{"compound": "(101) α-cristobalite SiO2 bearing 4.9 Si-H bonds per nm²", "system": "etch step (*O)3SiH + HF(g) + H2O(g) → (*O)2SiHF + *OH + H2O(g) (HF breaking the Si-O back bond, with H2O as the proton's relay), simulation cell of 1.63 nm²", "method": "RPBE//r²SCAN+rVV10", "remark": "r2SCAN+rVV10 missed its lab check on barriers; a better way to the gas may need less", "overall E_a (max. rise from any state to a later one, incl. desorption) [eV]": 1.15}